* HfTiPt2Se6Te2 (P1): r2SCAN+D3(BJ) (remark: doubtful: the average over energy may be far from the value at the Fermi level itself, and can even change the other way) density of states within about 0.4 eV of the Fermi energy 0.230 states/eV per atom
* rhombohedral C5 Ta3 V2 (R-3m), neutral missing tantalum atom (Va<sub>Ta</sub>) (site 1 of 2), 40-atom cell, from the pure elements: r2SCAN defect formation enthalpy ΔH<sub>f</sub> 3.93 eV